clean Ge(111)-2×2 with adatoms, reaction SiHCl3(g) → SiHCl2* + Cl* (dissociative adsorption; SiHCl2 goes to the Ge adatom and Cl to the Ge rest atom) at an adatom and the nearest rest atom (bare Ge and bare Ge), 1.66 nm² cell by r2SCAN+rVV10 → Si-Ge bond length of the newly formed bond in the product 2.39 angstrom, Cl-Ge bond length of the newly formed bond in the product 2.20 angstrom
hydrogen-passivated (2×1) reconstruction of the silicon (001) surface, outside the reaction site, reaction SiCl4(g) → SiCl3* + Cl* (dissociative adsorption) at the two atoms of one dimer (bare Ge and bare Ge), in-plane supercell area 2.36 nm² by r2SCAN+rVV10 → Si-Ge bond length of the newly formed bond in the product 2.36 angstrom, Cl-Ge bond length of the newly formed bond in the product 2.19 angstrom